| compound | symmetry | system | theory | remark | result |
|---|---|---|---|---|---|
| V7Ir | Im-3m | - | BEEF-vdW | - | D(E) averaged from about 0.2 eV below to about 0.2 eV above EF 1.252 states/eV per atom; Voigt–Reuss–Hill shear modulus 51.70 GPa; VRH Young's modulus 143.4 GPa; stiffness matrix element C11 323.7 GPa; stiffness matrix element C12 154.3 GPa; stiffness matrix element C44 36.74 GPa |
| AlGa3AsSb3 | P3m1, No. 156 | - | optB88-vdW | doubtful: it includes the strain energy of another functional's geometry | heat of formation -0.2 eV per atom |
| In2SnP | P6_3/mmc, No. 194 | - | DFT (PBEsol) | - | bulk modulus B0 56 GPa |
| BiCrI6 | C2 | - | LAK | - | hole effective mass (harmonic mean over directions) 1.350 m_e; largest atomic spin magnetic moment 3.157 μ_B |
| HfPt3Zn2 | P4/mmm, No. 123 | on the lattice of VPt3Zn2 | r2SCAN meta-GGA | - | computed energy band gap 0.0 eV |
| In4SiS4 | Cc, No. 9 | -2% uniaxial strain along [010] | HSE06 hybrid DFT | - | computed direct band gap 0.946 eV |
| Mg2PbZn2Te5 | R3m, No. 160 | - | HSE06 hybrid DFT | - | computed direct band gap 2.022 eV |
| Zr2Pt2GaBi | I-42d, No. 122 | +1% biaxial strain in the (110) plane | HSE06 hybrid DFT | - | effective mass of electrons 0.72 m_e |